Calculated properties

Task: estimate the r2SCAN+rVV10 result for a free-standing (100) film of 6 cation layers cut from polar orthorhombic (Pca21) ZrO2 (polar axis c, 1×2 cell, bare, doped with 2 Lu for Zr and 1 O vacancy per 51 Å² cell, dopants in the second cation layer) (remark: not checked against measurements; the doped film is only metastable).
Answer: ECN_av(Lu) 5.75, average length of the bonds formed by lutetium 2.176 Å, ⟨q_Bader⟩ of Lu 2.10 e, d_min(Lu–Lu) 3.74 Å, min. V_O–Lu spacing 2.09 Å and bond-vector change averaged over bonds far from the dopants 0.02 Å